| Formula | System | Theory | Remark | net areal density of Mo atoms added per cycle at 400 °C [atoms/nm²] |
|---|---|---|---|---|
| thermal atomic layer deposition of Mo on Mo(110) using Mo(C6H6)2, O3 and H2, pulsed in that order | doses: 10 Pa for 2 s then 100 Pa for 10 s then 100 Pa for 10 s, with 5 s purges | a mean-field microkinetic model on optB88-vdW//rev-vdW-DF2 (worse than guessing on published processes) | this model missed its lab check; the model has no sink for the precursor's carbon, so any that stays limits growth; saturation is unsure, as dense layers rebuild the surface; unlimited, CVD-like growth from an endless supply of gas, with solid C favoured; the precursor alone deposits more if its residues can form a compound | 120 |